Computed values

Hf on InAs(001) was studied in r²SCAN with HSE06 band edges (remark: this method failed a lab check: a barrier's change between two contacts on one III–V crystal; this method failed a lab check: a barrier's change between two nitrides or other such compounds on Si or Ge), where its n-SBH equals -0.452 eV and its p-SBH equals 0.701 eV. Within r²SCAN+rVV10, an orthorhombic NbB (111)/cubic InAs (110) junction, coincidence cell 2 (remark: this method failed a lab check: work of separation) is found to have a work of interfacial separation of 1.94 J m-2. Pt (001) bonded to ZnTiO₃ (0001) (ilmenite type) was studied in r²SCAN+rVV10 with HSE06 band edges, where its n-SBH equals 2.69 eV. Within r²SCAN+rVV10 with HSE06 band edges, a body-centered cubic V (100) contact to tetragonal Ba₂ZrO₄ (001) (remark: this method failed a lab check: a barrier's change between two metals on one substrate) is found to have an n-SBH of 0.312 eV and a p-SBH of 4.30 eV. Within r²SCAN, for its lowest face, Hf₅Ge₃ in P6₃/mcm is found to have a specific surface energy of 1.88 J m-2 and a work function Φ of 3.96 eV. Pm-3m Ni3Ge(110) on P42/mnm IrO2(100) was studied in r²SCAN+rVV10, where its work of interfacial separation equals 3.14 J m-2, its shortest nearest-neighbor distance across the interface equals 1.82 Å and its junction contact potential equals -2.05 eV. a pyrochlore-type La₂Zr₂O₇ (110)/cubic ZnS (110) junction was studied in r²SCAN+rVV10, where its work of interfacial separation equals 0.772 J m-2, its shortest nearest-neighbor distance across the interface equals 1.97 Å and its interface dipole potential equals -1.65 eV. a hexagonal Tc (0001)/Nowotny–Juza LiZnP (110) junction was studied in r²SCAN+rVV10 (remark: this method failed a lab check: work of separation), where its work of interfacial separation equals 2.42 J m-2. Within DFT (r2SCAN), HfTaC2 in R-3m is found to have an epitaxial strain on 4H-SiC(0001) at the optimal symmetry-conserving lattice match of 4.1 %, a minimal coincident interface area (MCIA) with 4H-SiC(0001) at 2% tolerance of 107 Å², an in-plane strain for the best simple match to a 4H-SiC(0001) substrate without symmetry breaking of 4.1 % and an in-plane strain for the closest simple match to a 4H-SiC(0001) substrate of 4.1 %. Within HSE06+SOC, a Si/SiGe (Ge content 12.5%) heterostructure on Si₀.₆₈₇₅Ge₀.₃₁₂₅(001) is found to have an electron barrier from Si into Si₀.₈₇₅Ge₀.₁₂₅ of 0.0989 eV, a hole barrier from Si into Si₀.₈₇₅Ge₀.₁₂₅ of -0.0607 eV, a calculated band gap Eg of Si of 0.918 eV and a calculated band gap Eg of Si₀.₈₇₅Ge₀.₁₂₅ of 0.956 eV. Within r²SCAN+rVV10, a B1 MgO (100)/orthorhombic Rh₂S₃ (100) junction is found to have a work of interfacial separation of 0.642 J m-2, a shortest nearest-neighbor distance across the interface of 2.60 Å and an interface dipole potential of -1.17 eV. a bilayer with CaFI on top of MoSe₂ was studied in r²SCAN+rVV10 with HSE06 band edges, where its electron barrier from MoSe₂ into CaFI equals 2.01 eV. an orthorhombic PtGe₂ (010)/tetragonal CoPt (001) junction was studied in r²SCAN+rVV10, where its work of interfacial separation equals 3.02 J m-2, its shortest nearest-neighbor distance across the interface equals 2.33 Å and its junction contact potential equals 0.106 eV. Within r²SCAN+rVV10, an orthorhombic YCuS₂ (100)/monoclinic SrGeO₃ (101̄) junction is found to have a work of interfacial separation of 0.990 J m-2, a shortest nearest-neighbor distance across the interface of 2.16 Å and an interface dipole potential of 1.23 eV. a 3C-Ag (111) contact to orthorhombic Ag₂BaSnSe₄ (001) was studied in r²SCAN+rVV10 with HSE06 band edges (remark: this method failed a lab check: a barrier's change between two metals on one substrate), where its n-SBH equals 0.595 eV and its p-SBH equals 0.277 eV. Within r²SCAN+rVV10, R-3m Bi4Se3(0001) on Fm-3m SrO(100) (remark: this method failed a lab check: work of separation) is found to have a work of interfacial separation of 0.379 J m-2. monoclinic Sb₂AsS₂ (201̄) deposited on orthorhombic Ba₃P₄ (010) was studied in r²SCAN+rVV10 with HSE06 band edges, where its hole barrier from Sb₂AsS₂ into Ba₃P₄ equals 0.0520 eV and its electron barrier from Ba₃P₄ into Sb₂AsS₂ equals -0.412 eV. a cubic RbH (100)/cubic MgAl₂O₄ (100) junction was studied in r²SCAN+rVV10, where its shortest nearest-neighbor distance across the interface equals 1.76 Å. Within r²SCAN+rVV10 with HSE06 band edges, hexagonal Na₃As (0001) deposited on tetragonal Ba₂ZrO₄ (001) is found to have a hole barrier from Na₃As into Ba₂ZrO₄ of 2.33 eV and an electron barrier from Ba₂ZrO₄ into Na₃As of -1.57 eV. orthorhombic BaZnOS (010) deposited on cubic BaSnO₃ (100), coincidence cell 3 was studied in r²SCAN+rVV10 with HSE06 band edges, where its hole barrier from BaZnOS into BaSnO₃ equals 0.876 eV and its electron barrier from BaSnO₃ into BaZnOS equals 1.67 eV. Within r²SCAN+rVV10, a t-HfO₂ (100)/trigonal La₂O₃ (0001) junction is found to have a work of interfacial separation of 2.02 J m-2, a shortest nearest-neighbor distance across the interface of 2.09 Å and an interface dipole potential of 0.393 eV. Within r²SCAN+rVV10 with HSE06 band edges, Os (0001) bonded to La-terminated La₂SiO₅ (010) (X1 oxyorthosilicate type) is found to have an n-SBH of 2.59 eV. Within r²SCAN+rVV10, Ir (111) bonded to LaPO₄ (001) (monazite type) (remark: this method failed a lab check: a work of adhesion's change between two substrates) is found to have a work of separation (WoS) of 0.930 J m-2, a min(W_sep, 2γ_metal) of 0.926 J m-2 and a Young–Dupré contact angle of 133 degrees. Within r²SCAN+rVV10 with HSE06 band edges, a hexagonal Co (0001) contact to trigonal Mg₃Sb₂ (101̄1) (remark: this method failed a lab check: a barrier's change between two metals on one substrate) is found to have an n-SBH of -0.128 eV and a p-SBH of 0.645 eV. Within DFT (r2SCAN), NbSi2 on Ga2AsP(001) is found to have a γ_int of 1.34 J m-2. Within r²SCAN+rVV10, a rhombohedral CaPtF₆ (011̄2)/anosovite-type Ta₃N₅ (001) junction is found to have a work of interfacial separation of 1.05 J m-2, a shortest nearest-neighbor distance across the interface of 2.01 Å and an interface dipole potential of 0.851 eV. Within r²SCAN+rVV10, phosphorene on HfS2 is found to have an interface binding energy of 16.4 meV/Å^2, an interlayer distance of 3.41 Å and an interface dipole energy of -0.0827 eV. tetragonal CdZnTe₂ (100) [zincblende (110)] deposited on hexagonal BN (0001) was studied in r²SCAN+rVV10 with HSE06 band edges, where its hole barrier from CdZnTe₂ into BN equals 1.52 eV and its electron barrier from BN into CdZnTe₂ equals -2.46 eV. Within r²SCAN+rVV10 with HSE06 band edges, tetragonal SrO₂ (001) deposited on tetragonal In₂S₃ (001) is found to have a hole barrier from SrO₂ into In₂S₃ of 0.286 eV and an electron barrier from In₂S₃ into SrO₂ of 3.06 eV. Within r²SCAN+rVV10, a hexagonal BeO (101̄0)/half-Heusler LiAlGe (100) junction is found to have a work of interfacial separation of 1.18 J m-2, a shortest nearest-neighbor distance across the interface of 1.82 Å and an interface dipole potential of -1.26 eV. Within r²SCAN+rVV10, a face-centered cubic Pt (100)/rhombohedral LaCuO₂ (011̄2) junction (remark: this method failed a lab check: work of separation) is found to have a work of interfacial separation of 1.63 J m-2. amorphous Ga0.7Hf0.3O1.65 on 4H-SiC was studied in dielectric-dependent PBE0 (remark: a learned potential made the glass), where its calculated dielectric film band gap (Eg) equals 5.28 eV.